Simulation summary

r2SCAN+SOC gives V_W^0 (site 1 of 4) in Ta2W4Mo intermetallic (Cm, no. 8) (28-atom cell, from the pure elements) (remark: doubtful: it includes the strain energy of another functional's geometry) a ΔE_f of 4.37 eV.

PBEsol predicts that V_U^0 in uranium iridium silicide (UIr2Si2) (I4/mmm, no. 139) (30-atom cell, from the pure elements) has a ΔE_f of 3.11 eV.

optB88-vdW gives Sn_Au^0 (4-fold site) in BaAu2AlSn intermetallic (P4/nmm, no. 129) (30-atom cell, from the pure elements) (remark: doubtful: it includes the strain energy of another functional's geometry) a ΔE_f of 0.98 eV.

r2SCAN gives V_Ti^0 (site 3 of 3) in ordered Hf0.5Ti2.5N2 (P-1, no. 2) (30-atom cell, from the pure elements) a ΔE_f of 3.24 eV.

r2SCAN+rVV10 predicts that V_Al^0 in ordered PdIn0.75Al0.25 (R3, no. 146) (32-atom cell, from the pure elements) (remark: doubtful) has a ΔE_f of 2.69 eV.

r2SCAN+rVV10 predicts that V_Sr^0 (18-fold site) in Sr5Ga9 intermetallic (C2/m, no. 12) (42-atom cell, Sr-rich) has a ΔE_f of 1.49 eV.

PET-OMAD-S (machine-learned potential) predicts that N_i^0 in ordered Ta0.5Nb0.5N (P-3m1, no. 164) (36-atom cell, from the pure elements) has a ΔE_f of 2.44 eV.

PBEsol predicts that V_Ti^0 (6-fold site) in titanium silicide (Ti3Si2) (P4/mbm, no. 127) (30-atom cell, Ti-rich) has a ΔE_f of 3.75 eV.